Simulation summary

Cr5FeSe3Te3 [P3m1, no. 156], -1.5% biaxial strain in the (0001) plane
functional: DFT-PBEsol
calculated band gap: 0.00 eV